Computed values

MS-B86bl gives Re substituting for Cu in B2 PdCu (space group Pm-3m) (1 in 16) a DOS within ~0.4 eV of EF of 0.583 states/eV per atom. BEEF-vdW gives AgPd₂V (space group #65) a volume of 15.7 Å³ per atom. r²SCAN gives the neutral Cu vacancy (V_Cu) in Zn₆CuMn (space group #123) (32-atom supercell, referenced to the pure elements) a formation enthalpy of 0.60 eV. optB86b-vdW gives C substituting for N (site 1 of 2) in Al5N4As (space group Cm) (1 in 12) a DOS within ~0.4 eV of EF of 0.047 states/eV per atom.